Calculated properties

trimolybdenum silicide (Pm-3n, No. 223), zirconium diffusing by the vacancy mechanism, Mo-site substitutional–vacancy pair, vacancy also on the Mo site by RPBE on r2SCAN geometries (remark: not checked against measurements) => vacancy–solute binding energy, positive for attraction 0.61 eV
HfSiO4 (I41/amd), F on O's site next to Si on Hf's site, charge 0, spin 1/2, about C1 symmetry, nucleus: O with 1 Si at 1.61 Å and 1 Hf at 2.04 Å, 2.49 Å from the atom with the most spin by PBEsol on HSE06 geometries => a_iso(¹⁷O) -25.3 MHz, A_dip(¹⁷O) (A∥ = A_iso + 2A_dip) -5.97 MHz, quadrupolar coupling constant χ of oxygen-17 -2.91 MHz, site spin magnetisation (Voronoi-cell integration) 0.046 electrons
interstitial-type O defect near the boundary of non-crystalline Al2O3 on non-crystalline In3GaZn2O8, 1.3 Å deep in the amorphous Al2O3 measured from interface #1, number of bonds: 2 to O for charge +2 e, 3 to Al for charge -2 e by DFT-HSE06 (remark: one site in one model; includes a wider rearrangement of the stack; not converged with the cell's size; this method missed its lab check) => defect level (+1/0) above EV of a-In3GaZn2O8 1.40 eV, conduction band minimum of amorphous In3GaZn2O8 minus the (+1/0) charge transition level 0.86 eV, defect level (+1/0) above EV of a-Al2O3 1.30 eV, conduction band minimum of amorphous Al2O3 minus the (+1/0) charge transition level 4.14 eV
amorphous SiOₓ with x = 1.5 (modelled as Si44O66), reaction Si-O + NH3 → Si-NH2 + H-O of one molecule with one Si-O bond, at one 1.64 Å bond picked for a low transition state, with the attacked Si bonded to 3 O and 1 Si, and the leaving O to 2 Si at an angle of 141° to the bond, at the transition state by r2SCAN+rVV10 (remark: the glass is a bond-switching model) => net Bader charge of the silicon atom under attack 2.27 e, leaving O Bader charge -1.52 e, q_Bader(N of the molecule) -1.54 e, Bader charge on the transferred H atom 0.58 e
HZO (Pc, No. 7), silicon-on-hafnium substitution adjacent to a silicon-on-hafnium substitution, polar o-phase, (001) planes stacked Hf/Zr/Hf/Zr, q = +1, spin state S = 1/2, local symmetry ~C1 by DFT-HSE06 (remark: a lower, rearranged state exists) => net spin magnetization summed over all Hf sites 0.00 electrons, net spin magnetization summed over all O sites 1.03 electrons, net spin magnetization summed over all Si sites -0.02 electrons, net spin magnetization summed over all Zr sites -0.01 electrons
solid MnSn(C12H26N2)(C5H5)(CO)2 (C12H26N2 has SMILES CC([N-]C(C)(C)C)C(C)[N-]C(C)(C)C), molecular crystal, P21/c, Z = 4 (primitive cell), ordered model of the disordered structure by rev-vdW-DF2 (remark: this method missed its lab check on differences between like compounds; this functional's sublimation energies depend on the pseudopotentials) => vibrationless sublimation energy Δ_subE at 0 K 143.8 kJ/mol, ΔH_subl at 298 K (est., static energy less 2RT) 138.9 kJ/mol, ΔE (crystal → unrelaxed gas-phase molecules) 151.0 kJ/mol, energy change on relaxing an isolated molecule from its crystal geometry -7.2 kJ/mol
β-Si3N4(0001) (6.0 OH/nm², 6.0 NH/nm²) after Br substitution of 0.7 OH/nm², 1.50 nm² surface cell by HSE06//r2SCAN+rVV10 (remark: the starting surface has a lower form) => Ev of the slab's upper half relative to E_vac -7.37 eV, vacuum-referenced CBM projected on the upper half of the slab -1.27 eV
6-cation-layer free-standing (0001) slab of hexagonal wurtzite AlN (P63mc), NH2⁻/H⁺ adsorbed on the positive/negative polar surface, 1 of each per 2×2 supercell of area 33 Å² by LDA on r2SCAN+rVV10 geometries (remark: not checked against measurements; unsure, as the film's gap is nearly or fully closed in r2SCAN+rVV10; without spin, though a triplet is lower in r2SCAN+rVV10; includes the effect of the field from its faces' net charge; it may have no barrier to the lower form; only metastable) => surface excess energy per unit area relative to the parent crystal and gaseous NH3 at 0 K, averaged over both sides 2.413 J/m2, energy relative to bulk wurtzite (P63mc) and isolated NH3 at 0 K 418.2 meV per cation
N-transfer step from adsorbed NH2N to the Rh(100) surface, NH2N* → NH2* + N* by harmonic transition-state theory on r2SCAN+rVV10//rev-vdW-DF2 (remark: the same calculation in rev-vdW-DF2 missed its lab check on barriers) => 200 °C forward rate constant, log10(k/s⁻¹) 5.1, 300 °C forward rate constant, log10(k/s⁻¹) 6.3, 400 °C forward rate constant, log10(k/s⁻¹) 7.1, log10 of the reverse rate constant in s⁻¹ at 300 °C, per site at unit coverages -6.7
insertion WO2Cl2(g) + GeH2(g) → WO2(GeH2Cl)Cl(g) by transition-state theory with Eckart tunneling on ωB97M-V//ωB97X-D3(BJ) (remark: this method missed its lab check on rates; in ωB97M-V at 300 °C it's limited by collisions, so only an upper bound; overstated, as the saddle lies below the reactants; may be far slower at low pressure) => log₁₀ of the rate coefficient in cm³ molecule⁻¹ s⁻¹ at 100 °C in the high-pressure limit -9.5, log₁₀ of the rate coefficient in cm³ molecule⁻¹ s⁻¹ at 200 °C in the high-pressure limit -9.5, log₁₀ of the rate coefficient in cm³ molecule⁻¹ s⁻¹ at 300 °C in the high-pressure limit -9.4, log₁₀ of the rate coefficient in cm³ molecule⁻¹ s⁻¹ at 400 °C in the high-pressure limit -9.4
monoclinic Hf0.5Zr0.5O2 (P21/c), in-plane lattice fixed to the polar phase's (011) plane at -3% biaxial strain, most stable orientation of this phase, one Hf16Zr16O64 special quasirandom structure by r2SCAN+rVV10 (remark: not checked against measurements) => ΔE vs. polar Pca21 film -88.6 meV per formula unit
GeSe2 with an amorphous structure, reaction Ge-Se + HBr → Ge-Br + H-Se of one molecule with one Ge-Se bond, in the product structure for one 2.39 Å bond of the attacked GeSe4 unit, selected for low transition-state energy, the leaving Se bridging 2 Ge at an angle of 103° by r2SCAN+rVV10 (remark: a learned potential made the glass) => d(Ge–Se) between the attacked and leaving atoms 4.05 Å, separation between the Ge under attack and the incoming molecule's Br 2.36 Å, r(Br_mol···H_transferred) 3.77 Å, Se···H distance (leaving atom to transferred atom) 1.49 Å
missing Si atom close to the Si2N2O/Si(001) heterointerface, at a depth of 9.0 Å in the Si from interface 2, site bound to 4 Si, Fermi energy at the Si valence band edge, Si as reference state by DFT-HSE06 (remark: one site in one model; a broken-symmetry spin state; not checked against measurements) => formation energy (q = 0) 4.09 eV
Ta-for-Se substitution in a freestanding 2H-phase WSe2 monolayer by r2SCAN+rVV10 (remark: not checked against measurements) => neutral formation energy from bcc Ta and solid Se 5.06 eV
h-boron nitride (P6_3/mmc, No. 194), nitrogen-on-boron antisite defect, at the measured lattice, charge +1, spin 1/2, about D3h symmetry, nucleus: N with 1 N at 1.38 Å and 2 B at 1.48 Å, 1.38 Å from the atom with the most spin, mean of 3 alike by DFT-HSE06 => nitrogen-14 hyperfine interaction tensor eigenvalue closest to zero -5.30 MHz, ¹⁴N HFC principal value Aii (second largest in magnitude) -5.61 MHz, A(¹⁴N) principal value (largest in magnitude) 15.2 MHz, core-polarization correction to the ¹⁴N Fermi-contact hyperfine coupling -5.85 MHz
amorphous In-Zn oxide (In:Zn = 2:1), O atom (bonded to 1 In and 2 Zn; 2.63 Å from the defect) at interstitial H (charge -1; as a hydroxyl; nearest metals Zn at 2.3 Å, Zn at 2.4 Å, Zn at 2.7 Å, In at 2.7 Å and In at 3.0 Å) by LAK on r2SCAN geometries (remark: such values missed their lab check; a learned potential made the glass; it may ionize in a larger cell; metals trap two of the electrons, and in HSE06 such forms are almost never as stable as charge +1; the sign means little, as η is near 1) => oxygen-17 quadrupolar coupling C_Q -5.06 MHz
substitutional W on an Ga site near the amorphous Al2O3/amorphous InGa3Zn2O8 interface, 0.6 Å into the amorphous InGa3Zn2O8 from interface 1, at a site bonded to 4 O, Fermi level at the VBM of amorphous InGa3Zn2O8, against bcc W and α-Ga by DFT-HSE06 (remark: one site in one model; includes a wider rearrangement of the stack; a lower state of another sort isn't counted; not converged with the cell's size; a hybrid's energy for a metal is a doubtful reference; not checked against measurements) => formation energy (q = +3) -8.50 eV
Si–Si bond rupture in aqueous medium with F⁻ as the etching species (silicon represented by the cluster SiH(SiH3)2–SiH3), no added explicit water, 1 mol L⁻¹ etchant, associative reaction path by ωB97M-V/C-PCM//B3LYP-D4 (remark: this method missed its lab check; with so few waters the separated reactants lie too high, so the etchant seems too reactive) => Gibbs free energy of the reactant complex relative to the separated reactants at 25 °C -3.5 kJ/mol, Gibbs energy of activation Δ‡G for TS1 measured from the isolated reactants (formation of the Si-F bond, 25 °C) -1.4 kJ/mol, Gibbs free energy of the intermediate (adduct) relative to the separated reactants at 25 °C -27.0 kJ/mol, Gibbs energy ΔG of the post-reactive complex relative to the reactants at infinite separation (25 °C) 24.8 kJ/mol
silicon-rich amorphous SiN:H network in which H makes up 13% of the atoms (Si52N56H16 cell), reaction Si-H + HBr → Si-Br + H2 of one molecule with one Si-H bond, typical Si–H bond of 1.48 Å, attacked Si: 1 H, 2 N, 1 Si, leaving H: 1 Si by transition-state theory on r2SCAN+rVV10 (remark: not checked against measurements; the glass is a bond-switching model; other bonds change too; may be several orders of magnitude too high; the highest of 3 saddles; rough, as the saddle's unstable mode wasn't resolved; a higher saddle may lie on the way; no tunnelling or back reaction) => common logarithm of the rate per bond in s⁻¹ at sorption equilibrium with 1 bar of gas at 25 °C -26.9
ruthenium monosilicide (Pm-3m, No. 221), under uniaxial compression along [100], all other stress components relaxed by DFT-r2SCAN => lowest elastic wave modulus when strained 8% in compression 75.5 GPa
bixbyite indium(III) oxide (Ia-3, No. 206), gallium-on-indium substitution adjacent to a magnesium-on-indium substitution, charge 0, spin 1/2, on the In site with 6 O at a mean 2.18 Å and the In site with 6 O at a mean 2.19 Å, about C1 symmetry, nucleus: In with 6 O at 2.18 to 2.20 Å, 3.78 Å from the atom with the most spin by PBEsol on HSE06 geometries (remark: a lower, rearranged state exists) => indium-115 quadrupole coupling constant eQV_zz/h 147 MHz, site spin magnetisation (Voronoi-cell integration) -0.002 electrons
α-cristobalite SiO2(101) with a single-silanol density of 4.9 nm⁻², band of the bend of OH bonded to Hf (mixed with the torsion of OH bonded to Si; one mode per cell) at the reacting site after the step Hf-O-H* + ZrCl4 → Hf-O-ZrCl3* + HCl (earlier: HfCl4 binds at O-H and loses Cl as HCl, then H2O replaces the grafted group's Cl with OH, releasing HCl (three times)), cell area 1.6 nm² by r2SCAN+rVV10 (remark: not checked against measurements; the product may have lower forms) => absolute IR intensity A per cell (E-field perpendicular to the surface) 9.0 km/mol
Si3H8 adsorbed on Si-terminated TaSi2(10-12) precovered with 7.9 CH3 per nm², 1.53 nm² cell by rev-vdW-DF2 (remark: this method missed its lab check on clean surfaces; the surface itself rearranges; the layer rearranges into a lower form than its reference; an adsorbed state may be short-lived; it may split as it lands; the layer has a lower arrangement that the search missed; the clean surface was searched harder than the layer; it binds differently on the clean surface) => ΔE_ads relative to the clean surface (positive = weaker adsorption) 0.75 eV
BP (F-43m) with 6.25% of the P atoms replaced by O (2.7×10²¹ cm⁻³), ordered neutral dopants, r2SCAN lattice parameters of the pristine host, site symmetry 3m, spin-orbit coupling neglected by LAK on r2SCAN geometries (remark: not checked against measurements) => fraction of the conduction band edge state on oxygen 4.1 %, spin splitting at the bottom of the conduction band (E_minority − E_majority) -0.339 eV
substitutional F at the S site in a freestanding 2H-WS2 monolayer under a tensile biaxial strain of 4% by DFT-HSE06 => stable defect charge q (EF = midgap) 0.00 e, largest stable q (signed) 1 e, lowest thermodynamically stable charge state 0.00 e
(111) face of silicon whose topmost atoms each carry a single chlorine atom, O atom (bonded to 2 Si of the surface) of reacted H2O2 (split into H2O (with no bond to the surface) and O (on Si)), surface coverage 0.87 nm⁻² by PBEsol ΔSCF on r2SCAN+rVV10 geometries (remark: other products may be lower) => O 1s BE (vs. E_vac of the adsorbate-free surface, one-point calibration to experiment) 536.74 eV
amorphous In-Ga-Zn oxide (In:Ga:Zn = 3:1:1), In atom (bonded to 6 O; 3.21 Å from the defect) at an O vacancy (charge +2; the missing O was bonded to 2 In and 1 Ga; nearest metals Ga at 1.7 Å, In at 2.1 Å, In at 2.3 Å, In at 3.2 Å and Ga at 3.3 Å) by HSE06 on r2SCAN geometries (remark: such values missed their lab check, which had only other elements; a learned potential made the glass) => C_Q(¹¹⁵In) -104 MHz
N2 adsorbed on Ru(0001) with a precoverage of 5.9 CH3 nm⁻², surface cell area 1.02 nm² by r2SCAN+rVV10//rev-vdW-DF2 (remark: the same calculation in rev-vdW-DF2 missed its lab check on clean surfaces) => adsorption energy E_ads (negative = bound) -0.99 eV, ΔE_ads relative to the clean surface (positive = weaker adsorption) -0.15 eV
adsorbate-free W(110), C atom (bonded to 3 C and Ru) of intact adsorbed (2,4-dimethylpentadienyl)(ethylcyclopentadienyl)ruthenium, surface coverage 0.88 nm⁻² by r2SCAN ΔSCF on r2SCAN+rVV10 geometries (remark: not checked against measurements; partly dissociated, with a bond stretched by over 18%; a charge-transfer final state, so the main line may lie higher) => core-level C 1s binding-energy shift (relative to C bonded to 3 C and Ru in gaseous Ru(EtCp)(dmpd), 1.42, 1.43, 1.50 and 2.23 Å from its heavy neighbours, after adding the adsorbate-free surface's work function) -0.36 eV, final-state (screening) part of the C 1s shift (relative to C bonded to 3 C and Ru in gaseous Ru(EtCp)(dmpd), 1.42, 1.43, 1.50 and 2.23 Å from its heavy neighbours, after adding the adsorbate-free surface's work function) -2.20 eV
amorphous Ga2O3, reaction Ga-O + HCl → Ga-Cl + H-O of one molecule with one Ga-O bond, lowest found in a search over such bonds by r2SCAN on r2SCAN+rVV10 geometries (remark: the same calculation in r2SCAN+rVV10 missed its lab check on reaction energies; a learned potential made the glass; the search is unsure in glasses with a metal; the attacked bond doesn't fully break) => ΔEr with respect to the isolated gas molecule and the empty glass host (exothermic if < 0) -1.30 eV
corundum (aluminum oxide), lithium-on-aluminum substitution, M_tot = 0 μ_B at q = 0, M_tot = 1 μ_B at q = -1 by DFT-HSE06 (remark: such energies were too low in their lab check) => vertical PL energy, conduction band electron captured by the defect at q = 0 1.59 eV, vertical photoionization energy for hole emission from charge state 0 6.52 eV
initially bare MgO(100) after substitution of 8.5 O/nm² by S, 1.41 nm² surface cell by rev-vdW-DF2//r2SCAN+rVV10 (remark: a rebuilt layer, which a real surface needn't reach) => vacuum level shift relative to the unmodified surface, referenced to the electrostatic potential deep in the slab 1.39 eV